Calculated properties

Mn substituting for Ga at the Ga core of a 90° Shockley partial in GaAs (gallium arsenide) (F-43m, no. 216) (Burgers vector 1/6⟨112⟩, line along ⟨110⟩, glide plane (111), core structure: glide set, with the double-period reconstruction, one defect per 16.0 Å of line) was studied in DFT-r2SCAN (remark: not checked against measurements), where its transition level above the bulk valence band (0/-1, in the bulk) equals 0.11 eV.

Ti on Si's site at the C core of the basal 90° Shockley partial in SiC (P63mc) (4H polytype, Burgers vector 1/3⟨1-100⟩, line along ⟨11-20⟩, glide plane (0001), core structure: glide set, with the double-period reconstruction, one defect per 12.3 Å of line) was studied in DFT-r2SCAN (remark: not checked against measurements), where its transition level above the bulk valence band (0/-2, at the core) equals 1.87 eV.